Q: What does r2SCAN with semicore states give for an In atom (bonded to 6 O at 2.09 to 2.41 Å) in amorphous oxide of In and Ga in the atomic ratio 2:1 (undefected host, quenched structure no. 4) (remark: such values missed their lab check, which had only other elements; a learned potential made the glass)?
A: The ¹¹⁵In quadrupolar coupling constant C_Q is -226 MHz.

Q: What does HSE06 on r2SCAN geometries give for an In atom (bonded to 5 O; 3.54 Å from the defect) at an O vacancy (charge 0; the missing O was bonded to 2 In and 1 Zn; nearest metals In at 1.2 Å, In at 2.1 Å, Zn at 2.2 Å, Zn at 3.1 Å and In at 3.4 Å) in amorphous oxide of In and Zn in the atomic ratio 5:1 (remark: such values missed their lab check, which had only other elements; a learned potential made the glass)?
A: The ¹¹⁵In quadrupolar coupling constant C_Q is 190 MHz.

Q: What does DFT (r2SCAN) give for an In atom (bonded to 6 O; 2.69 Å from the defect) at interstitial H (charge -1; as a hydroxyl; nearest metals In at 2.6 Å, In at 2.7 Å, In at 2.7 Å, In at 2.9 Å and In at 3.5 Å) in amorphous In$_2$O$_3$ (remark: such values missed their lab check, which had only other elements; a learned potential made the glass; it may ionize in a larger cell; metals trap two of the electrons, and in HSE06 such forms are almost never as stable as charge +1; includes a lasting rearrangement of the glass)?
A: The ¹¹⁵In quadrupolar coupling constant C_Q is 210 MHz and the electric field gradient asymmetry parameter is 0.30.

Task: estimate the LAK on r2SCAN geometries result for an In atom (with a share of the trapped electrons; neighbours O at 2.11, 2.12, 2.18 and 2.28 Å; nearest metal Zn at 3.07 Å; 2.79 Å from the defect) at interstitial H (charge -1; as a hydroxyl; nearest metals Zn at 2.4 Å, Zn at 2.7 Å, Zn at 2.7 Å, In at 2.8 Å and In at 2.9 Å) in amorphous In-Zn oxide (In:Zn = 2:1) (remark: such values missed their lab check, which had only other elements; a learned potential made the glass; it may ionize in a larger cell; metals trap two of the electrons, and in HSE06 such forms are almost never as stable as charge +1; includes a lasting rearrangement of the glass).
Answer: ¹¹⁵In quadrupolar coupling constant C_Q 184 MHz and electric field gradient asymmetry parameter 0.60